Simulation summary

According to HSE, AgCd₂InSe₄ [#8] has a formation energy of -0.64 eV/atom. At the r²SCAN level, CdMg₂O₆Te [#146] shows a formation energy of -1.97 eV/atom. According to PET-OMAD-S (machine-learned potential), N₂Nb₂TiV [#44] has a formation energy of -1.08 eV/atom. At the HSE level, AgAl₆Au₃Sr₂ [#187] shows a formation energy of -0.48 eV/atom. At the PET-MAD-S 1.6 (machine-learned potential) level, Al₄As₄GaP [#44] shows a formation energy of -0.60 eV/atom. At the HSE level, Co₆TaW [#123] (remark: doubtful: it includes the strain energy of another functional's geometry) shows a formation energy of 0.39 eV/atom. According to PET-OMAD-S (machine-learned potential), Cd₂S₂TeZn [#156] has a formation energy of -0.50 eV/atom. According to optB88-vdW, BaCd₂LaZn₂ [#164] has a formation energy of -0.37 eV/atom. At the mBEEF level, CaCu₄Tl [#216] shows a formation energy of -0.13 eV/atom. According to r²SCAN, GaNb₅ [#65] has a formation energy of -0.15 eV/atom. According to LDA, InAlAsSb [R3m] (remark: doubtful: it includes the strain energy of another functional's geometry) has a formation energy of -0.16 eV/atom. According to GGA-PBEsol, sodium cyanamide [#12] has a formation energy of -0.49 eV/atom. According to HSE, AlGaIn₂N₄ [#160] has a formation energy of -0.37 eV/atom. At the r2SCAN+D3(BJ) level, In₂N₅Sc₂Y [#8] (remark: doubtful: it includes the strain energy of another functional's geometry) shows a formation energy of -1.28 eV/atom. According to AM05, As₂Hf₂Se [#164] (remark: doubtful: it includes the strain energy of another functional's geometry) has a formation energy of -0.57 eV/atom. At the optPBE-vdW level, S₃Se₃Si₂Ti [#156] shows a formation energy of -0.73 eV/atom. According to PBEsol+D3, K₂S₄SnSr [#121] has a formation energy of -1.43 eV/atom. According to rev-vdW-DF2, NbRe₂V [#225] has a formation energy of -0.25 eV/atom. According to WC, Zr3B4 [Immm] (remark: doubtful: it includes the strain energy of another functional's geometry) has a formation energy of -0.88 eV/atom. According to HSE, BaSr3Sn2S8 [C2] has a formation energy of -1.56 eV/atom. At the r2SCAN+D3(BJ)-ATM level, RbAuSeO2 [C2/c] (remark: doubtful: it includes the strain energy of another functional's geometry) shows a formation energy of -0.74 eV/atom. At the PET-MAD-S 1.6 (machine-learned potential) level, HfTi5C3N3 [P4mm] shows a formation energy of -1.53 eV/atom. According to SevenNet-0 (machine-learned potential), NaCaInF6 [P3] has a formation energy of -2.99 eV/atom. At the PET-OMat-S (machine-learned potential) level, Mo₂Ta₂W [#107] shows a formation energy of -0.17 eV/atom.